Computed values

Zr4NiZn3 (P4/mmm) by hybrid DFT (HSE06) (remark: doubtful: it includes the strain energy of another functional's geometry) => ΔE_f -0.26 eV atom⁻¹
tetragonal NiTa8 (I4/mmm, no. 139) by hybrid DFT (HSE06) (remark: doubtful: it includes the strain energy of another functional's geometry) => ΔE_f -0.02 eV atom⁻¹
trigonal OsCrTlO6 (P312, no. 149) by DFT (PBEsol) => ΔE_f -1.26 eV atom⁻¹
monoclinic TaZrHf2Se8 (Pm, no. 6), isolated sheet, thickness 1 layer by r2SCAN+D3(BJ) => ΔE_f -1.29 eV atom⁻¹
Rb3LaCl6 (C2/m) by hybrid DFT (HSE06) => ΔE_f -2.32 eV atom⁻¹
orthorhombic silicon monotelluride (Cmc21, no. 36) by DFT (LDA) (remark: doubtful: it relaxed to a cell whose proportions differ from the given one's by over 8%) => ΔE_f 0.02 eV atom⁻¹
rhombohedral Ta2O3 (R-3, no. 148) by SevenNet-l3i5+D3(BJ) (machine-learned potential) => ΔE_f -2.36 eV atom⁻¹
rhombohedral AuLiH2 (R-3m, no. 166) by optB86b-vdW (remark: doubtful: it includes the strain energy of another functional's geometry) => ΔE_f -0.24 eV atom⁻¹
trigonal Hf3S5Te (P31m, no. 157) by r2SCAN+D3(BJ) => ΔE_f -1.73 eV atom⁻¹
triclinic Al4AuAg3S2Te6 (P1, no. 1) by vdW-DF-cx (remark: doubtful: it includes the strain energy of another functional's geometry) => ΔE_f -0.35 eV atom⁻¹
trigonal BiB2O4F (P32, no. 145) by hybrid DFT (HSE06) => ΔE_f -2.27 eV atom⁻¹
tetragonal CdAg2SiTe4 (I-42m, no. 121) by MACE-MPA-0+D3(BJ) (machine-learned potential) => ΔE_f -0.09 eV atom⁻¹
tetragonal Sn6InNi4 (I-42m, no. 121) by hybrid DFT (HSE06) (remark: doubtful: it includes the strain energy of another functional's geometry) => ΔE_f -0.12 eV atom⁻¹
trigonal AlInBP3 (P3m1, no. 156) by r2SCAN+D4 (remark: doubtful: it includes the strain energy of another functional's geometry) => ΔE_f -0.18 eV atom⁻¹
monoclinic GaAlSSe2 (Cc, no. 9) by DFT (PBEsol) (remark: doubtful: it relaxed to a cell whose proportions differ from the given one's by over 8%) => ΔE_f -0.73 eV atom⁻¹
monoclinic In4BiLa3O12 (Pm, no. 6) by DFT (r2SCAN) => ΔE_f -2.52 eV atom⁻¹
tetragonal Cu2PdSc2 (I4/mmm, no. 139) by DFT (PBEsol) => ΔE_f -0.50 eV atom⁻¹
tetragonal scandium nickel borocarbide (I4/mmm, no. 139) by DFT (PBEsol) => ΔE_f -0.53 eV atom⁻¹
triclinic Al2K2Se3S (P1, no. 1) by DFT (r2SCAN) => ΔE_f -1.37 eV atom⁻¹
rhombohedral Al4PdSi (R-3m, no. 166) by DFT (r2SCAN) => ΔE_f -0.31 eV atom⁻¹
WAgCu (I4mm) by hybrid DFT (HSE06) (remark: doubtful: it includes the strain energy of another functional's geometry) => ΔE_f 0.53 eV atom⁻¹
SrLaIn (P63/mmc) by hybrid DFT (HSE06) (remark: doubtful: it includes the strain energy of another functional's geometry) => ΔE_f -0.47 eV atom⁻¹
tetragonal ZnHf2 (I4/mmm, no. 139) by hybrid DFT (HSE06) (remark: doubtful: it includes the strain energy of another functional's geometry) => ΔE_f -0.18 eV atom⁻¹
monoclinic Sc4Se4TeS (C2/m, no. 12) by rev-vdW-DF2 => ΔE_f -1.63 eV atom⁻¹
Pb2Ge8Se3STe6 (Cm) by DFT (PBEsol) => ΔE_f -0.20 eV atom⁻¹
tetragonal ScBaP (P4/nmm, no. 129) by r2SCAN+SOC (remark: doubtful: it includes the strain energy of another functional's geometry) => ΔE_f -1.11 eV atom⁻¹
orthorhombic ZnMg5GeO8 (Immm, no. 71) by MACE-MPA-0 (machine-learned potential) => ΔE_f -2.46 eV atom⁻¹
tetragonal TlNaKPO4 (I-4, no. 82) by DFT (PBEsol) => ΔE_f -1.97 eV atom⁻¹
monoclinic La8P4Se3 (C2/m, no. 12) by DFT (r2SCAN) => ΔE_f -1.91 eV atom⁻¹
Na3LiC4N4 (Pm) by DFT (PBEsol) => ΔE_f -0.13 eV atom⁻¹
monoclinic CuBa2AsO (P21/m, no. 11) by DFT (PBEsol) => ΔE_f -1.44 eV atom⁻¹
orthorhombic SnSi3O8 (Immm, no. 71) by DFT (PBEsol) => ΔE_f -2.44 eV atom⁻¹